r²SCAN run on carbon, atomically thin sheet, parallel-stacked bilayer, C on top of C (remark: doubtful) finished: work function Φ = 4.32 eV